Simulation summary

PBE predicts that SnSi3CGe3 [Cm] (-1.5% biaxial strain in the (001) plane) has an atomic volume of 19.9 Å^3/atom. PBE+D3(BJ) predicts that In6TeSSe4 [Cm] (biaxially strained by -2.4% in the (001) plane) has a d<sub>max</sub> from S to its first coordination shell of 2.594 Å and a (001) out-of-plane strain of 5.643 %.